Q: What does DFT (PBE) give for NbTaC2 (P-3m1) (remark: without LO-TO splitting)?
A: The top zone-centre optical mode is 608 cm^-1.

Q: What does SevenNet-l3i5 (machine-learned potential) give for an isolated sheet of SnSeTe (remark: without LO-TO splitting)?
A: The top zone-centre optical mode is 219 cm^-1.